First-principles data

At the binary-encounter-Bethe (BEB) theory on Hartree-Fock orbitals with an ωB97M-V threshold level, gaseous Ta(NtBu)(OH)2 (name: (tert-butylimido)dihydroxotantalum) (remark: not checked against measurements; Hartree-Fock's electronic state may differ from DFT's) shows a total electron impact ionisation cross-section at 8 eV of 0.0794 Å², a total electron impact ionisation cross-section at 10 eV of 0.427 Å², a total electron impact ionisation cross-section at 12 eV of 1.15 Å², a total electron impact ionisation cross-section at 15 eV of 2.82 Å², a total electron impact ionisation cross-section at 20 eV of 7.16 Å² and a total electron impact ionisation cross-section at 30 eV of 13.6 Å².